Within HSEsol, ordered BeS0.2Te0.8 (#160) (under biaxial strain of +2% in the (10-10) plane, other dimensions fixed) is found to have a calculated smallest direct gap of 2.507 eV. AuCsF6 (#166) (under biaxial strain of +1% in the (0001) plane, other dimensions fixed) was studied in PBE0-1/3+SOC, where its calculated smallest direct gap equals 6.498 eV, its energy relative to the unstrained cell equals 0.328 meV/atom and its mean in-plane stress, positive in tension equals 0.255 GPa. CaAlGeH (P3m1) was studied in HSE06, where its calculated smallest direct gap equals 1.820 eV and its hole mass (harmonic mean over directions) equals 0.393 m_e. As measured, InSe (rhombohedral, R3m) at ambient pressure has a smallest direct gap of 1.35 eV. rhombohedral InSe (external pressure of 3 GPa) was studied in mTASK, where its calculated smallest direct gap equals 1.615 eV. Within r2SCAN+D3(BJ)-ATM+SOC, AlScSrTeSe3 (#39) is found to have a calculated smallest direct gap of 2.351 eV. Within AM05, TaLiNaCsS4 (#82) (external pressure of 3 GPa) is found to have a calculated smallest direct gap of 2.602 eV. Within evGW0@r2SCAN, AsNO (#9) (lattice parameters set to PNO values) is found to have a calculated smallest direct gap of 5.911 eV. Within PBEsol, CsTlSiCl5Br (Imm2) (on the lattice of CsTlGeCl5Br) is found to have a calculated smallest direct gap of 2.715 eV. ordered CdS0.6Se0.4 (#119) (+1% [001] uniaxial strain) was studied in DD-RSH-CAM, where its calculated smallest direct gap equals 2.138 eV. GeSSe (#164) was studied in HSE06, where its calculated smallest direct gap equals 1.293 eV. Within M06-2X, AlAgO2 (#194) (under biaxial strain of +1.5% in the (11-20) plane, other dimensions fixed) is found to have a calculated smallest direct gap of 7.364 eV. Within AK13, CsNaAsH (P3m1) is found to have a calculated smallest direct gap of 3.313 eV.